Formula; Case; Functional; Remark; Energy relative to the polar form [meV per 10-atom cell]
one-layer CuLaP2S6 sheet adopting the CuInP2S6 structure; in a form that is antipolar, with alternate rows of cells reversed, on the polar form's lattice; PBEsol; not checked against measurements; -223.40
one-layer CuInP2Se6 sheet adopting the CuInP2S6 structure; at +2% biaxial strain, in a form with the mobile ion in the middle plane, moved towards the other metal, on the polar form's lattice; LDA; not checked against measurements; 71.53